Simulation summary

Formula  Symmetry  System  Theory  Result
HfZrPt<sub>2</sub>Ga<sub>4</sub>  Amm2  at 16 GPa  HSE06  minimum optical phonon frequency ω<sub>min</sub> at the Γ point (imaginary modes negative) 92.25 cm^-1
FePbF6  R-3  -  PET-OMat-S (machine-learned potential)  minimum optical phonon frequency ω<sub>min</sub> at the Γ point (imaginary modes negative) 77.24 cm^-1
NbMoCN  R3m  -  PBEsol  minimum optical phonon frequency ω<sub>min</sub> at the Γ point (imaginary modes negative) 161.6 cm^-1
Sc<sub>2</sub>RuCd<sub>2</sub>  I4/mmm  lattice parameters set to Sc<sub>2</sub>RuZn<sub>2</sub> values  HSE06  minimum optical phonon frequency ω<sub>min</sub> at the Γ point (imaginary modes negative) 117.9 cm^-1
MgY<sub>2</sub>Ag  P4/mmm  -  PBEsol  minimum optical phonon frequency ω<sub>min</sub> at the Γ point (imaginary modes negative) 91.67 cm^-1; phonon resistivity ρ<sub>ph</sub> perpendicular to c at T = 300 K 48.09 uOhm cm; 300 K lattice-scattering resistivity along c 60.52 uOhm cm; electron-phonon coupling parameter 0.484; electron MFP at 300 K 3.967 nm
CaAu<sub>2</sub>AgZn<sub>2</sub>  P-3m1  -2% (0001) biaxial strain  HSE06  minimum optical phonon frequency ω<sub>min</sub> at the Γ point (imaginary modes negative) 59.99 cm^-1
Rb<sub>2</sub>LiScF<sub>6</sub>  Fm-3m  lattice parameters set to Rb<sub>2</sub>LiGaF<sub>6</sub> values  r2SCAN  minimum optical phonon frequency ω<sub>min</sub> at the Γ point (imaginary modes negative) 113.4 cm^-1; average high-frequency dielectric constant 2.281; static refractive index n(0) averaged over directions 1.510; birefringence (n<sub>e</sub> − n<sub>o</sub>) 0.000
HgF<sub>2</sub>  Pnma  -  optB88-vdW  minimum optical phonon frequency ω<sub>min</sub> at the Γ point (imaginary modes negative) 38.92 cm^-1
LaAuZn<sub>3</sub>  I4mm  -  PBEsol  minimum optical phonon frequency ω<sub>min</sub> at the Γ point (imaginary modes negative) 59.84 cm^-1
HfTiBS  R3m  -  PBEsol  minimum optical phonon frequency ω<sub>min</sub> at the Γ point (imaginary modes negative) 198.3 cm^-1; phonon resistivity ρ<sub>ph</sub> perpendicular to c at T = 300 K 25.34 uOhm cm; 300 K lattice-scattering resistivity along c 84.18 uOhm cm; electron-phonon coupling parameter 0.394; electron MFP at 300 K 4.595 nm
TaVNi<sub>6</sub>  Cmmm  -  SevenNet-0 (machine-learned potential)  minimum optical phonon frequency ω<sub>min</sub> at the Γ point (imaginary modes negative) 70.78 cm^-1
orthorhombic RuB<sub>2</sub>  -  +1% (100) biaxial strain  HISS  minimum optical phonon frequency ω<sub>min</sub> at the Γ point (imaginary modes negative) 168.7 cm^-1